* Al on In's site near the interface of amorphous Al2O3 on amorphous In3GaZn2O8, 0.1 Å into the amorphous Al2O3 from interface 1, at a site bonded to 5 O: HSE (remark: one site in one model; this method missed its lab check) one third of the trace of the 17O hyperfine tensor A, atom with the most spin, charge state +1 -46.8 MHz
* Sc on Hf's site near the interface of monoclinic HfO2(001) on amorphous SiO2, 1.1 Å into the monoclinic HfO2 from interface 2, at a site bonded to 7 O: HSE (remark: one site in one model; this method missed its lab check) one third of the trace of the 17O hyperfine tensor A, atom with the most spin, charge state 0 -101.2 MHz
* Ga on Si's site near the interface of SiO2 on the polar faces of Al0.25Ga0.75N, 5.8 Å into the amorphous SiO2 from interface 2, the N face, (000-1), of Al0.25Ga0.75N against SiO2, at a site bonded to 4 O: HSE (remark: one site in one model; this method missed its lab check) one third of the trace of the 17O hyperfine tensor A, atom with the most spin, charge state +2 -54.2 MHz
* interstitial O near the interface of amorphous ZrO2 on amorphous Al2O3, 1.2 Å into the amorphous Al2O3 from interface 2, bonded to 1 Al + 1 O + 1 Zr at charge 0, bonded to 2 Al + 1 Zr at charge -2: HSE (remark: one site in one model; this method missed its lab check) one third of the trace of the 17O hyperfine tensor A, atom with the most spin, charge state -1 -69.5 MHz
* Ga vacancy with 3 added H near the amorphous Al$_2$O$_3$/amorphous InGaZnO$_4$ interface, 2.2 Å into the amorphous InGaZnO4 from interface 1: HSE (remark: one site in one model; this method missed its lab check) one third of the trace of the 17O hyperfine tensor A, atom with the most spin, charge state +1 -68.1 MHz
* interstitial O atom close to the interface between SiO$_2$ and 4H-SiC(11$\bar{2}$0), 3.5 Å into the amorphous SiO2 from interface 1, bonded to 1 O + 1 Si at charge +1, bonded to 2 Si at charge -2: HSE (remark: one site in one model; this method missed its lab check) one third of the trace of the 17O hyperfine tensor A, atom with the most spin, charge state +1 -48.5 MHz